According to r²SCAN ΔSCF on HSE06 geometries, a Ge atom (bonded to 2 Si at 2.40 to 2.41 Å and 1 Ge at 2.58 Å; 2.0 Å from the defect's centre; 8.1 Å into the Si0.75Ge0.25 from the other interface) at a Si vacancy (charge 0; 8.9 Å into the Si0.75Ge0.25 from the interface) in a stack of SiO$_2$ on Si$_{0.75}$Ge$_{0.25}$(001) biaxially strained to the Si lattice constant (remark: atoms' shifts narrowly missed their lab check; one small model of the interface; the alloy is an ordered stand-in) has a Ge 2p binding energy shift with respect to the same atom without the defect of -0.02 eV.
According to r²SCAN ΔSCF, the (v$_{La}$–Ge$_{La}$) defect complex in A-type La$_2$O$_3$ (charge -2, atom: Ge with 4 O at 1.76 to 1.80 Å, part of the defect) (remark: such values missed their lab check) has a Ge 2p binding energy minus that of germanium substituting for lanthanum in charge state +1 of -0.50 eV, an initial-state component of the Ge 2p XPS chemical shift, referenced to germanium substituting for lanthanum in the +1 charge state of -0.51 eV and a final-state relaxation contribution to the Ge 2p BE shift (reference: Ge on the La sublattice at charge +1) of 0.01 eV.
At the HSE06 ΔSCF on r²SCAN geometries level, F on O's site next to F on O's site in alpha-quartz GeO2 [P3121] (charge 0, atom: Ge with 2 O at 1.76 to 1.78 Å, 1 F at 1.78 Å and 1 Ge at 2.46 Å, 1.1 Å from the defect) (remark: such values missed their lab check) shows a Ge 2p core-level shift relative to the perfect crystal of -0.09 eV.
At the r²SCAN ΔSCF on HSE06 geometries level, a Ge atom (bonded to 5 O at 1.75 to 2.00 Å; 3.3 Å from the defect's centre; 2.9 Å into the amorphous GeO2 from the interface) at interstitial H (charge -1; 0.1 Å into the amorphous GeO2 from the interface) in a stack of Ge(001)–GeO$_2$ interface (remark: atoms' shifts narrowly missed their lab check; one small model of the interface; includes a wider rearrangement of the stack; atoms move off their sites; includes this model's interface dipole) shows a germanium 2p core-electron binding energy relative to its average inside the Ge with the defect absent of 1.60 eV.